Calculated properties

Formula & Method & Remark & Reaction energy relative to isolated adsorbed species, without coadsorbate interactions [eV] \\
\hline
elementary step cyclo[CH2CH2CH2CH2CHCH]* ⟶ cyclo[CH2CH2CH2CHCHCH]* + H* on the Si-terminated (111) facet of TiSi2 in the C54 structure & optB88-vdW//rev-vdW-DF2 & not checked against measurements & 0.40 \\
COH* → CO* + H* on the Si-terminated tetragonal MoSi2(112) surface & RPBE//rev-vdW-DF2 & not checked against measurements & -0.51 \\